Simulation summary

crystal; case; method; remark; Ga 1s binding energy shift in the initial-state approximation, relative to the Ga mean in the pristine film [eV]; Ga 1s binding energy shift in the initial-state approximation, relative to the same atom without the defect [eV]
low-density a-InGaZnO₄ (ρ = 5.24 g/cm³); "Ga atom (neighbours O at 1.82, 1.85 and 1.93 Å; H at 1.55 Å; nearest metal In at 3.00 Å; 1.55 Å from the defect) at an O vacancy holding two H (charge 0; as two H on metals; the missing O was bonded to 2 Ga and 1 Zn; nearest metals Ga at 1.9 Å, Zn at 2.1 Å, Ga at 2.2 Å, In at 3.4 Å and Ga at 3.7 Å)"; r²SCAN; "not checked against measurements; a learned potential made the glass; with the core hole its sign may differ"; 0.42; 0.12